DFT results

cubic iridium (Ir) (Fm$\bar{3}$m), type-B ledge (close-packed, with a triangular microfacet as its riser) on the (111)-oriented surface, no reconstruction, monolayer-high, from the (331) vicinal surface with 5.5 Å wide terraces
functional: GGA-PBEsol
remark: the same calculation in r2SCAN+rVV10 missed its lab check
formation energy per step-edge period: 686 meV
formation energy per unit length of step edge: 252.9 meV/Å

4H-SiC(0001) with each outermost Si capped by one OH, C atom (in C5H9N2, which has no bond to the surface; bonded to H and 2 N) of reacted 1,3-dimethylimidazol-2-ylidene (turned into C5H9N2 (with H from the slab, with no bond to the surface)), 1.02 nm⁻² coverage
functional: PBEsol ΔSCF on r2SCAN+rVV10 geometries
remark: not checked against measurements; an idealized termination; other products may be lower
core-level C 1s binding-energy shift (relative to C bonded to 2 N in gaseous IMe): 2.33 eV

the reaction Al(N(CH3)2)(Me-amd)* → Al(Me-amd)* + N(CH3)2* on Al/Ni-terminated NiAl(110), Me-amd: N,N'-dimethylacetamidinate
functional: harmonic transition-state theory on r2SCAN+rVV10//rev-vdW-DF2
remark: the same calculation in rev-vdW-DF2 missed its lab check on barriers
log₁₀ of the forward rate constant k$_{f}$ (s⁻¹) at 200 °C: 2.0
log₁₀ of the forward rate constant k$_{f}$ (s⁻¹) at 300 °C: 4.0
log₁₀ of the forward rate constant k$_{f}$ (s⁻¹) at 400 °C: 5.4
log10 of the reverse rate constant in s⁻¹ at 300 °C, per site at unit coverages: 11.0

a-SiO$_{2}$ with a surface OH coverage of 4.1 per nm², reaction [CH2O3S]H* + RuO4 → [CH2O3S]ORuO2(OH)* at a full inhibitor layer of methanesulfonic acid (bound by MeSO3H + OH* → CH3SO3* + H2O; 3.4 per nm²), less one molecule per cell,, 1.45 nm² slab cell, gas phase at 10 Pa
functional: transition-state theory on rev-vdW-DF2//r2SCAN+rVV10
remark: not checked against measurements; an unconfirmed saddle; one patch of a glass that a learned potential made; the slab has a lower form; with estimated vibrations
log10 of the net rate per site in s⁻¹ at 150 °C, ignoring competing reactions: -11.3
log10 of the net rate per site in s⁻¹ at 250 °C, ignoring competing reactions: -9.2
log10 of the net rate per site in s⁻¹ at 350 °C, ignoring competing reactions: -8.6

the gas-phase reaction In(SiH3)Cl2 → In(SiH3)Cl + Cl
functional: a collision-limit estimate on ωB97M-V//PBE0-D3(BJ)
remark: not checked against measurements
upper-bound log10 k(p→∞) at 200 °C, with k in s⁻¹: -25.0
upper-bound log10 k(p→∞) at 300 °C, with k in s⁻¹: -17.6
upper-bound log10 k(p→∞) at 400 °C, with k in s⁻¹: -12.3

the reaction CH3* + O* → CH2* + OH* on Mo(111)
functional: harmonic transition-state theory on rev-vdW-DF2
remark: this method missed its lab check on barriers
log10(k$_{f}$/s⁻¹) at 200 °C, per site at unit coverages: 2.6
log10(k$_{f}$/s⁻¹) at 300 °C, per site at unit coverages: 4.4
log10(k$_{f}$/s⁻¹) at 400 °C, per site at unit coverages: 5.6
log10 of the reverse rate constant in s⁻¹ at 300 °C, per site at unit coverages: 8.7

hydroxylated α-Al2O3(0001), with 15.3 bridging OH per nm², Cl atom (bonded to Si; one of 4 alike) of intact adsorbed Si2Cl6, coverage 0.73 per nm²
functional: r2SCAN+rVV10
remark: partly dissociated, with a bond stretched by over 18%; a bond of the surface opens
internuclear distance of the chlorine-silicon bond: 2.06 Å
perpendicular height above the outermost heavy atom of the adsorbate-free substrate: 3.2 Å

AlH$_{2}$(acac) on RhAl(110) terminated by both Al and Rh, acac: acetylacetonate
functional: detailed balance with unit sticking on RPBE//rev-vdW-DF2
remark: the same calculation in rev-vdW-DF2 missed its lab check on binding energies
log10 of the thermal desorption rate constant k$_{des}$ in s⁻¹ at 200 °C: -6.1
log10 of the thermal desorption rate constant k$_{des}$ in s⁻¹ at 300 °C: -1.9
log10 of the thermal desorption rate constant k$_{des}$ in s⁻¹ at 400 °C: 0.9

non-crystalline Si$_{2}$N$_{2}$O with functional groups at areal densities of 1.7 nm⁻² (NH$_{2}$), 3.4 nm⁻² (OH) and 3.4 nm⁻² (NH), etch step (*NH)2(*O)Si(OH) + HF(g) + H2O(g) → (*NH)(*O)SiF(OH) + *NH2 + H2O(g) (HF breaking the Si-N back bond, with H2O as the proton's relay), Si site with initial bond lengths Si-O 1.62, 1.66 Å and Si-N 1.70, 1.73 Å, breaking the 1.73 Å bond, 1.18 nm² cell
functional: RPBE//r2SCAN+rVV10
remark: not checked against measurements; its edge-sharing tetrahedra may be unusually reactive; one patch of a glass that a learned potential made; one site of one small amorphous model; the surface is metastable, as it has a lower form
E$_{rxn}$ (non-interacting products minus non-interacting reactants): -0.54 eV
ΔE$_{rxn}$ from isolated reactants to adsorbed products (before desorption): -0.84 eV
desorption energy of the gas-phase product: 0.30 eV

bare Ru(0001), TiCl4 adsorbed on a full inhibitor layer of acetic acid (bound by AcOH → C2H3O2* + ½ H2; 7.6 per nm²), less one molecule per cell,, 1.57 nm² cell, gas at 10 Pa
functional: transition-state theory on rev-vdW-DF2//r2SCAN+rVV10
remark: not checked against measurements; with estimated vibrations
log10 of the equilibrium fractional coverage of the molecular (non-dissociated) precursor state at 250 °C, ignoring its reactions: -7.4

low-density a-InGaZnO$_{4}$ model with ρ = 4.75 g·cm⁻³, O atom (neighbours Zn at 1.88 Å (which has 3 O), Zn at 1.92 Å (4 O), In at 2.08 Å (6 O); 2.48 Å from the defect) with the most spin in its sphere at interstitial H (charge 0; as H on metal; nearest metals Zn at 1.6 Å, In at 2.1 Å, Zn at 3.2 Å, In at 3.5 Å and Ga at 3.6 Å)
functional: HSE06 on r2SCAN geometries
remark: a learned potential made the glass; the structure isn't a minimum in HSE06; this form is never the stable one in HSE06
local s spin magnetization inside the PAW sphere: 0.006 electrons
p-electron spin moment of the atom within its PAW sphere: 0.188 electrons

Re (single atom) / pristine free-standing graphene
functional: RPBE on r2SCAN+rVV10 geometries
remark: the same calculation in r2SCAN+rVV10 missed its lab check; a second code binds it more weakly
E$_{bind}$ at the most favourable binding site, free-atom reference, positive when bound: -0.55 eV
saddle-point energy for passing through, measured from the free-atom limit: 5.90 eV